DFT results

r²SCAN predicts that orthorhombic Al2 Ge2 In1 Rh1 Sc3 (Amm2, No. 38) has a nearest neighbours (Rh–Al) of 2.56 Å, a nearest neighbours (Al–Ge) of 2.59 Å, a nearest neighbours (Sc–Rh) of 2.66 Å, a nearest neighbours (In–Ge) of 2.70 Å and a nearest neighbours (Sc–Ge) of 2.83 Å.